tantalum(III) nitride (P-62m, No. 189), Ru_i migration / PBEsol on r2SCAN geometries (remark: not checked against measurements) / energy barrier for migration parallel to [001]: 2.07 eV / 3D migration barrier: 2.68 eV
intermetallic Ni2Al3 (P-3m1, No. 164), vacancy-mediated migration of titanium, substitutional on the Ni site, paired with V_Ni / PBEsol on r2SCAN geometries (remark: not checked against measurements; an upper bound; activation energies built on it missed their lab check) / migration barrier within the (001) plane: 2.37 eV / upper bound on the 3D migration barrier: 2.98 eV / peak energy of the highest impurity–vacancy exchange step, measured from the most strongly bound impurity–vacancy pair: 2.01 eV
boron nitride (F-43m, No. 216), migration of the Be_B–Vac_B pair, path: the lowest for long-range travel, charge -4 / DFT-PBEsol (remark: the pair may not be bound; not checked against measurements) / E_m: 3.29 eV / migration volume (positive if pressure raises the barrier): 0.7 Å3 / rate of change of the diffusion barrier with equibiaxial tensile strain in the (001) plane, lowest value over orientations: -136 meV/% / biaxial strain sensitivity of the activation energy for migration, (001) plane, tension positive, signed maximum over orientations: 133 meV/% / minimum strain derivative of the migration barrier over orientations, uniaxial stress along [110] (tensile strain positive): -87 meV/% / max. dE_m/dε over orientations (uniaxial stress ∥ [110], tensile ε > 0): 74 meV/%
diffusion of the pair of substitutional W and a vacancy on Cu sites in bulk θ-CuAl2 / DFT-r2SCAN (remark: not checked against measurements; the defect's lowest form includes an antisite, and might come apart; a path might leave an antisite behind) / migration energy barrier: 1.02 eV
iridium monosilicide (Pnma, No. 62), Cu_i migration, lattice parameters b < a < c / optB86b-vdW on r2SCAN geometries (remark: not checked against measurements) / energy barrier for migration parallel to [010]: 1.09 eV / migration barrier within the (100) plane: 1.53 eV / 3D migration barrier: 1.56 eV / solution energy at the highest saddle point, relative to bulk Cu: 2.62 eV
diffusion of the pair of substitutional Ta and a vacancy on Si sites in bulk C11b MoSi2 / DFT-r2SCAN (remark: not checked against measurements) / migration energy barrier: 1.23 eV
rhodium monosilicide (Pnma, No. 62), vacancy-mediated migration of antimony, substitutional on the Si site, paired with a Si vacancy, b < a < c setting / PBEsol on r2SCAN geometries (remark: not checked against measurements; activation energies built on it missed their lab check) / energy barrier for migration parallel to [010]: 1.51 eV / upper bound on the 3D migration barrier: 2.97 eV / peak energy of the highest impurity–vacancy exchange step, measured from the most strongly bound impurity–vacancy pair: 1.51 eV
intermetallic OsAl (Pm-3m, No. 221), vacancy-mediated migration of rhodium, substitutional on the Al site, paired with V_Al / PBEsol on r2SCAN geometries (remark: not checked against measurements; a lower, disordered structure isn't counted; an upper bound; activation energies built on it missed their lab check) / 3D migration barrier: 4.55 eV / peak energy of the highest impurity–vacancy exchange step, measured from the most strongly bound impurity–vacancy pair: 2.12 eV
zirconium (P63/mmc, No. 194), Zn_i migration / DFT-r2SCAN (remark: not checked against measurements; a lower path may be missing; activation energies built on it missed their lab check) / 3D migration barrier: 0.26 eV
diffusion of the pair of substitutional S and a vacancy on Ni sites along the (111) twin boundary in MnP-type NiSi / RPBE (remark: not checked against measurements; a lower path may exist) / barrier height for diffusive migration along [1-10]: 2.24 eV / E_m (in-plane, ⊥ [1-10]): 2.24 eV / lowest-direction migration energy relative to bulk: 0.40 eV / migration barrier in the easiest direction minus the bulk's, plus the segregation energy: -0.69 eV
tantalum diboride (P6/mmm, No. 191), vacancy-mediated migration of silver, substitutional on the Ta site, paired with V_Ta / optB86b-vdW on r2SCAN geometries (remark: not checked against measurements; an upper bound; activation energies built on it missed their lab check) / migration barrier within the (001) plane: 5.54 eV / upper bound on the 3D migration barrier: 7.83 eV / peak energy of the highest impurity–vacancy exchange step, measured from the most strongly bound impurity–vacancy pair: 0.27 eV
ZrSi2 (Cmcm), Cr migration by the vacancy mechanism, on Zr's site, paired with a vacancy of Zr, axes c < a < b / RPBE on r2SCAN geometries (remark: not checked against measurements; an upper bound; activation energies built on it missed their lab check) / energy barrier for migration parallel to [100]: 3.88 eV / upper-bound migration barrier for diffusion in the (010) plane: 4.02 eV / upper bound on the 3D migration barrier: 5.10 eV / peak energy of the highest impurity–vacancy exchange step, measured from the most strongly bound impurity–vacancy pair: 2.82 eV